At the non-SCC DFTB (tight binding) level, silicon(IV) oxide (SiO2) (P6_222, No. 180) (-2% isotropic strain within the (0001) plane) shows a strain energy per atom of 4.485 meV/atom and a ⟨σ∥⟩ (tension positive) of -2.747 GPa.
According to PET-MAD-S 1.6 (machine-learned potential), AsGa2InN2 (P3m1, No. 156) (-1% isotropic strain within the (11-20) plane) has a strain energy per atom of 2.249 meV/atom and a ⟨σ∥⟩ (tension positive) of -2.249 GPa.
According to BLYP, GeS2SiZr2 (P-4m2, No. 115) ((001) plane strained biaxially by +1.6%, remaining dimensions unchanged) has a strain energy per atom of 7.230 meV/atom and a ⟨σ∥⟩ (tension positive) of 3.872 GPa.
At the MACE-MPA-0+D3(BJ) (machine-learned potential) level, wurtzite cadmium(II) selenide (P6_3mc, No. 186) (+3% axial strain along [11-20] at fixed cross-section) shows a strain energy per atom of 4.721 meV/atom and an axial stress under uniaxial loading (tensile positive) of 1.715 GPa.
According to GGA-PBE, KNaPt4Se3S3 (Cm) (+1.6% biaxial strain in the (001) plane) has a strain energy per atom of 3.356 meV/atom and a ⟨σ∥⟩ (tension positive) of 1.482 GPa.
According to GGA-PBEsol, Ba2TiSnO6 (P4/mmm) (+0.8% biaxial strain in the (001) plane) has a strain energy per atom of 1.562 meV/atom and a ⟨σ∥⟩ (tension positive) of 2.572 GPa.
According to DFT-LDA, cubic CsPbF3 (Pm-3m) (+1% uniaxial strain along [111], other dimensions held) has a strain energy per atom of 0.372 meV/atom and an axial stress under uniaxial loading (tensile positive) of 0.663 GPa.
At the PET-OMat-S (machine-learned potential) level, C5HfNbTa3 (Imm2, No. 44) ((001) plane strained biaxially by +1.5%, remaining dimensions unchanged) shows a strain energy per atom of 10.74 meV/atom and a ⟨σ∥⟩ (tension positive) of 9.701 GPa.
At the MACE-MPA-0 (machine-learned potential) level, FeMnNi6 (P4/mmm, No. 123) (+1% isotropic strain within the (100) plane) shows a strain energy per atom of 1.872 meV/atom and a ⟨σ∥⟩ (tension positive) of 2.589 GPa.
According to EAM (force field), aluminium (Al) (+1% uniaxial strain parallel to [111]) has a strain energy per atom of 0.441 meV/atom and an axial stress under uniaxial loading (tensile positive) of 0.878 GPa.
At the r²SCAN level, calcium carbonate (CaCO3) (Pnma, No. 62) (+0.8% isotropic strain within the (001) plane) shows a strain energy per atom of 0.327 meV/atom and a ⟨σ∥⟩ (tension positive) of 0.706 GPa.
At the MACE-MPA-0 (machine-learned potential) level, ordered Sn0.25Ge0.375Si0.375 (Cm, No. 8) (-0.8% uniaxial strain parallel to [001]) shows a strain energy per atom of 0.327 meV/atom and an axial stress under uniaxial loading (tensile positive) of -0.533 GPa.